We ran HISS on a thin film exposing the (100) face of Fe3Ir (approximately 8 Å in thickness, {0001}-oriented in the parent hexagonal frame, cobalt in place of the outermost iron) and found that its theoretical bandgap is 0.00 eV.